First-principles data

the reaction WCl6* + Si* → WCl5* + SiCl* on W(110) was studied in harmonic transition-state theory on optB88-vdW//rev-vdW-DF2 (remark: the same calculation in rev-vdW-DF2 missed its lab check on barriers; the path may rise further; only an estimate, as no saddle converged), where its lg(kf/s⁻¹) at 200 °C, site-normalised, unit coverages equals 10.0, its lg(kf/s⁻¹) at 300 °C, site-normalised, unit coverages equals 10.4, its lg(kf/s⁻¹) at 400 °C, site-normalised, unit coverages equals 10.6 and its lg(k_rev/s⁻¹) at 300 °C, site-normalised, unit coverages equals -16.3.
CCHCCHC(a) → CCHC(a) + CHC(a) on oxygen-precovered ruthenium (0001) at 9.8 O nm⁻² (surface cell area 1.02 nm²) was studied in harmonic transition-state theory on r2SCAN+rVV10//rev-vdW-DF2 (remark: the same calculation in rev-vdW-DF2 missed its lab check on clean surfaces' barriers; the layer rearranges into a higher form than its reference, and a lower one may exist; no saddle was found on the path), where its log10 of the forward rate constant in s⁻¹ at 200 °C equals -4.1, its log10 of the forward rate constant in s⁻¹ at 300 °C equals -1.0, its log10 of the forward rate constant in s⁻¹ at 400 °C equals 1.3 and its lg(k_rev/s⁻¹) at 300 °C, site-normalised, unit coverages equals 3.0.
cleavage of iodine from surface-bound AlH2I, with AlH2 and I both staying adsorbed, on θ-CuAl2(001) terminated by aluminum was studied in harmonic transition-state theory on rev-vdW-DF2 (remark: this method missed its lab check on barriers), where its log10 of the forward rate constant in s⁻¹ at 200 °C equals 11.4, its log10 of the forward rate constant in s⁻¹ at 300 °C equals 11.6, its log10 of the forward rate constant in s⁻¹ at 400 °C equals 11.8, its lg(k_rev/s⁻¹) at 300 °C, site-normalised, unit coverages equals 10.9 and its log10 of the reaction probability per gas-surface collision at 300 °C equals 0.0.
Within harmonic transition-state theory on RPBE//rev-vdW-DF2, the reaction SiN* → N* + Si* on Si-terminated NbSi2(10-12) is found to have a log10 of the forward rate constant in s⁻¹ at 200 °C of 1.8, a log10 of the forward rate constant in s⁻¹ at 300 °C of 3.7 and a log10 of the forward rate constant in s⁻¹ at 400 °C of 5.0.
Within harmonic transition-state theory on r2SCAN+rVV10//rev-vdW-DF2, the reaction Al(CH3)2F* → Al(CH3)F* + CH3* on Al/Rh-terminated RhAl(110) (remark: the same calculation in rev-vdW-DF2 missed its lab check on barriers) is found to have a log10 of the forward rate constant in s⁻¹ at 200 °C of 12.9, a log10 of the forward rate constant in s⁻¹ at 300 °C of 12.9, a log10 of the forward rate constant in s⁻¹ at 400 °C of 12.9, a lg(k_rev/s⁻¹) at 300 °C, site-normalised, unit coverages of 10.8 and a log10 of the reaction probability per gas-surface collision at 300 °C of 0.0.
the reaction SiH2Cl* → SiH2* + Cl* on Ni(111) was studied in harmonic transition-state theory on r2SCAN+rVV10//rev-vdW-DF2 (remark: the same calculation in rev-vdW-DF2 missed its lab check on barriers), where its log10 of the forward rate constant in s⁻¹ at 200 °C equals 9.4, its log10 of the forward rate constant in s⁻¹ at 300 °C equals 9.9, its log10 of the forward rate constant in s⁻¹ at 400 °C equals 10.2 and its lg(k_rev/s⁻¹) at 300 °C, site-normalised, unit coverages equals 7.1.
Within harmonic transition-state theory on RPBE//rev-vdW-DF2, the reaction SiCH3* → CH3* + Si* on Si-terminated tetragonal WSi2(112) is found to have a log10 of the forward rate constant in s⁻¹ at 200 °C of 1.3, a log10 of the forward rate constant in s⁻¹ at 300 °C of 3.4, a log10 of the forward rate constant in s⁻¹ at 400 °C of 4.8 and a lg(k_rev/s⁻¹) at 300 °C, site-normalised, unit coverages of -0.9.
Within harmonic transition-state theory on optB88-vdW//rev-vdW-DF2, the dissociation of adsorbed N2H4 into 2 adsorbed NH2 on Rh(111) at an acac precoverage of 1.9 nm⁻² (1.57 nm² cell, acac: acetylacetonate) (remark: the same calculation in rev-vdW-DF2 missed its lab check on clean surfaces' barriers) is found to have a log10 of the forward rate constant in s⁻¹ at 200 °C of 7.5, a log10 of the forward rate constant in s⁻¹ at 300 °C of 8.6, a log10 of the forward rate constant in s⁻¹ at 400 °C of 9.4 and a lg(k_rev/s⁻¹) at 300 °C, site-normalised, unit coverages of -0.2.
the reaction Ti(N(CH3)2)2(NH)* → Ti(N(CH3)2)(NH)* + N(CH3)2* on N/Ti-terminated TiN(100) was studied in harmonic transition-state theory on optB88-vdW//rev-vdW-DF2 (remark: the same calculation in rev-vdW-DF2 missed its lab check on barriers), where its log10 of the forward rate constant in s⁻¹ at 200 °C equals -6.3, its log10 of the forward rate constant in s⁻¹ at 300 °C equals -3.0, its log10 of the forward rate constant in s⁻¹ at 400 °C equals -0.6 and its lg(k_rev/s⁻¹) at 300 °C, site-normalised, unit coverages equals 6.9.
AlH(CH3)Br* dissociation to AlHBr* + CH3* on Al3Ti(110)-Al was studied in harmonic transition-state theory on optB88-vdW//rev-vdW-DF2 (remark: the same calculation in rev-vdW-DF2 missed its lab check on barriers; the saddle is mainly another motion than the bond's breaking), where its log10 of the forward rate constant in s⁻¹ at 200 °C equals 6.9, its log10 of the forward rate constant in s⁻¹ at 300 °C equals 7.8, its log10 of the forward rate constant in s⁻¹ at 400 °C equals 8.5, its lg(k_rev/s⁻¹) at 300 °C, site-normalised, unit coverages equals 11.1 and its log10 of the reaction probability per gas-surface collision at 300 °C equals 0.0.
Within harmonic transition-state theory on RPBE//rev-vdW-DF2, the reaction Al(CH3CH(CH3)O)(CH3)* → Al(CH3CH(CH3)O)* + CH3* on Al-terminated γ-TiAl(110) is found to have a log10 of the forward rate constant in s⁻¹ at 200 °C of 4.3, a log10 of the forward rate constant in s⁻¹ at 300 °C of 5.8, a log10 of the forward rate constant in s⁻¹ at 400 °C of 6.8 and a lg(k_rev/s⁻¹) at 300 °C, site-normalised, unit coverages of 10.3.
the surface reaction ScBr2(ads) + H(ads) → ScBr(ads) + HBr(ads) on Al/Sc-terminated Al3Sc(111) was studied in harmonic transition-state theory on RPBE//rev-vdW-DF2 (remark: no saddle was found on the path), where its lg(kf/s⁻¹) at 200 °C, site-normalised, unit coverages equals -13.5, its lg(kf/s⁻¹) at 300 °C, site-normalised, unit coverages equals -8.5, its lg(kf/s⁻¹) at 400 °C, site-normalised, unit coverages equals -5.0 and its lg(k_rev/s⁻¹) at 300 °C, site-normalised, unit coverages equals 13.1.
the reaction CHCHCHCHCH* + O* → CHCHCHCCH* + OH* on Cu(111) was studied in harmonic transition-state theory on RPBE//rev-vdW-DF2, where its lg(kf/s⁻¹) at 200 °C, site-normalised, unit coverages equals 1.9, its lg(kf/s⁻¹) at 300 °C, site-normalised, unit coverages equals 4.0, its lg(kf/s⁻¹) at 400 °C, site-normalised, unit coverages equals 5.4 and its lg(k_rev/s⁻¹) at 300 °C, site-normalised, unit coverages equals 0.6.
CH3OH* + Br* -> CH3O* + HBr* on Mo (321) was studied in harmonic transition-state theory on RPBE//rev-vdW-DF2, where its lg(kf/s⁻¹) at 200 °C, site-normalised, unit coverages equals 0.6, its lg(kf/s⁻¹) at 300 °C, site-normalised, unit coverages equals 2.8, its lg(kf/s⁻¹) at 400 °C, site-normalised, unit coverages equals 4.3 and its lg(k_rev/s⁻¹) at 300 °C, site-normalised, unit coverages equals 10.8.
Within harmonic transition-state theory on rev-vdW-DF2, the reaction Mo(Cp)* + H* → Mo* + CpH* on Si-terminated hexagonal MoSi2(10-11) (remark: this method missed its lab check on barriers; only an estimate, as no saddle converged) is found to have a lg(kf/s⁻¹) at 200 °C, site-normalised, unit coverages of -20.4, a lg(kf/s⁻¹) at 300 °C, site-normalised, unit coverages of -14.5, a lg(kf/s⁻¹) at 400 °C, site-normalised, unit coverages of -10.3 and a lg(k_rev/s⁻¹) at 300 °C, site-normalised, unit coverages of 3.5.
the reaction SiHF3* → SiF3* + H* on Si-terminated C49-TiSi2(021) (axes a < c < b) was studied in harmonic transition-state theory on optB88-vdW//rev-vdW-DF2 (remark: the same calculation in rev-vdW-DF2 missed its lab check on barriers; the saddle is mainly another motion than the bond's breaking), where its log10 of the forward rate constant in s⁻¹ at 200 °C equals 9.0, its log10 of the forward rate constant in s⁻¹ at 300 °C equals 9.4, its log10 of the forward rate constant in s⁻¹ at 400 °C equals 9.7, its lg(k_rev/s⁻¹) at 300 °C, site-normalised, unit coverages equals 3.9 and its log10 of the reaction probability per gas-surface collision at 300 °C equals -3.6.